First-principles data

transition-state theory on ωB97M-V//r2SCAN+rVV10 gives the reaction O-Mn(iPr-amd)* + H2O → O-Mn(OH)* + HiPr-amd (co-reactant's ligand exchange; following O-H* + Mn(iPr-amd)2 → O-Mn(iPr-amd)* + HiPr-amd; the grafted Mn is bonded to one O and one OH of the surface; iPr-amd = N,N'-diisopropylacetamidinato) on hydroxylated (101) surface of α-cristobalite SiO2, 4.9 OH nm⁻², all single silanols (1.63 nm² surface cell) (remark: r2SCAN+rVV10 missed its lab check on barriers; a higher saddle may lie on the way; a lower path may exist; the products lie above the transition state; the saddle may be that of another motion) a log10 of the rate constant in s⁻¹ from the adsorbed state at 400 °C of 10.6.